Computed values

compound	space group	method	remark	net magnetization [μB/atom]
TiMnFePt	F-43m	r2SCAN	doubtful	1.3